Computed values

Compound & Case & Functional & Remark & Result \\
\hline
surface reaction HCOOH(ads) → COOH(ads) + H(ads) on Cp-covered Mo(110) (2.3 Cp nm⁻²) & 1.75 nm² cell & harmonic transition-state theory on optB88-vdW//rev-vdW-DF2 & the same calculation in rev-vdW-DF2 missed its lab check on clean surfaces' barriers & log10 of the forward rate constant in s⁻¹ at 200 °C 10.5; log10 of the forward rate constant in s⁻¹ at 300 °C 11.0; log10 of the forward rate constant in s⁻¹ at 400 °C 11.4; base-10 logarithm of the per-site reverse rate constant in s⁻¹ at 300 °C and unit coverages 5.1 \\
reaction Ru(C2H5)Cp(CO)* → Ru(C2H5)(CO)* + (Cp)* on Ru(10-11) & - & harmonic transition-state theory on r²SCAN+rVV10//rev-vdW-DF2 & the same calculation in rev-vdW-DF2 missed its lab check on barriers; a bond is so stretched that an adsorbate may be little more than its pieces; the barrier may be far too high, as the path may not begin at the reactant's lowest pose; the path may not begin at the reactant's pose & log10 of the forward rate constant in s⁻¹ at 200 °C 2.5; log10 of the forward rate constant in s⁻¹ at 300 °C 4.2; log10 of the forward rate constant in s⁻¹ at 400 °C 5.4 \\
O loss from CH₃NC(CH₃)(O)NCH₃* to give Me-amd* + O* on the Rh(111) facet & Me-amd: N,N'-dimethylacetamidinate & harmonic transition-state theory on optB88-vdW//rev-vdW-DF2 & the same calculation in rev-vdW-DF2 missed its lab check on barriers & log10 of the forward rate constant in s⁻¹ at 200 °C 8.6; log10 of the forward rate constant in s⁻¹ at 300 °C 9.5; log10 of the forward rate constant in s⁻¹ at 400 °C 10.1; base-10 logarithm of the per-site reverse rate constant in s⁻¹ at 300 °C and unit coverages -1.6 \\